According to GGA-PBEsol, Si grain-boundary diffusion in fcc Rh along the Σ5 (310)[001] symmetric tilt boundary (remark: the same calculation in r2SCAN missed its lab check; may depend on the cell's width) has an activation energy for migration of the Si interstitial or interstitialcy along [001] of 1.67 eV and an activation energy for migration of the Si interstitial or interstitialcy along [1-30] of 2.02 eV.